- Cr1 N4 Ti3 [R3̄m]: GGA-PBEsol cell volume per atom 9.1 Å3/atom
- In6 Ti5 [Immm]: GGA-PBEsol cell volume per atom 19.4 Å3/atom
- Fe1 Ir1 Ta2 V4 [Pm]: HSE cell volume per atom 14.0 Å3/atom
- Hf3ZrNi2Ge2Si2 [Cm]: GGA-PBEsol cell volume per atom 15.7 Å3/atom